Simulation summary

We ran rev-vdW-DF2 on AlH3(N(CH3)3) adsorbed on Al/Ir-terminated IrAl(110) precovered with 9.8 F per nm² (surface cell area 1.02 nm²) (remark: the surface itself rearranges; a bond is so stretched that an adsorbate may be little more than its pieces; the layer rearranges into a lower form than its reference; it may split as it lands; the layer has a lower arrangement that the search missed; the search may have missed a lower arrangement of the layer; may include a further rebuilding of the surface) and found that its longest Al–H bond in the adsorbed species is 1.91 Å.